Crystal  Space group  Case  Theory  Remark  Electron band mass [m0]
tetragonal CS$_2$  #136  -  rVV10  -  1.03
monoclinic Ag$_2$SiS$_3$  #9  -  DFT-r2SCAN  -  0.23
In2Ge2O5  P-3m1  -  DFT (LDA)  doubtful: the gap is so narrow that the bands may be inverted  0.17
PtSi2O4  P21/c  -3% uniaxial strain along [100], other dimensions held  r2SCAN+rVV10  -  0.67
tetragonal Rb$_2$SiH$_5$F  #107  -  DFT (LDA)  -  0.56
monoclinic C$_{26}$H$_{16}$O$_2$  #14  -  r2SCAN+D3(BJ)  -  1.36
triclinic ordered CuZn$_{0.5}$Cd$_{0.5}$GaS$_3$  #1  +1.2% (001) biaxial strain  DFT-HSE06  -  0.18
cubic Ba$_2$YNbO$_6$  #225  -  DFT (LDA)  doubtful  0.63
monoclinic MgCd$_2$Te$_3$  #5  [100]–[010] shear strain: +1.5%  HISS+SOC  -  0.12
BaSb3  P21/c  -  revTPSS  -  0.35
hexagonal SnSSe  #186  -  TASK  -  0.38
tetragonal Ba$_2$GaNbO$_6$  #123  -2.4% [100] uniaxial strain  DFT-r2SCAN  doubtful  0.45
trigonal Ca$_2$PbBr$_6$  #162  -  PBEsol+D3(BJ)  -  1.37
InAlPAs  P3m1  -  optB88-vdW  -  0.06
monoclinic C$_5$Cl$_3$BrOS  #14  -  rVV10  -  3.83
rhombohedral H$_4$MnP$_3$NS$_6$  #146  -  DFT-PBEsol  doubtful  1.28
monoclinic Pb$_5$H$_{10}$N$_2$Te$_2$  #15  at 6 GPa  DFT-HSE06  -  0.41
monoclinic ordered PbCd$_{0.5}$Zn$_{0.5}$Se$_2$  #6  -  DFT-PBEsol  -  0.47
alpha-B$_2$O$_3$  #152  -  DFT (LDA)  -  1.54
AgNCO  R3m  on the lattice of NaNCO  DFT-r2SCAN  -  0.64
rhombohedral TlSbF$_6$  #148  at the lattice parameters of TlUF$_6$  DFT-r2SCAN  -  0.96
tetragonal Na$_2$LiSbTe$_4$  #82  -  DFT-HSE06  doubtful  0.62
rhombohedral InGa$_6$As$_7$  #160  -  DFT-r2SCAN  -  0.04
tetragonal NaAlSiSe$_4$  #82  at the lattice parameters of NaAlSiS$_4$  DFT-r2SCAN  doubtful  0.46